Simulation summary

CN adsorbate on Rh(111); rev-vdW-DF2; shortest bond from adsorbate C to surface Rh 1.93 Å; shortest bond from adsorbate N to surface Rh 2.33 Å; C-N bond length within the adsorbate 1.23 Å